First-principles data

According to r2SCAN+rVV10, the reaction Zr(NEtMe)4 → Zr(NEtMe)3* + NEtMe* (dissociative adsorption) on bare α-Al2O3(0001) (simulation box cross-sectional area: 1.37 nm2) has a product bond length r(Zr–O) for the newly formed bond of 2.36 Å and a product bond length r(N–Al) for the newly formed bond of 1.83 Å.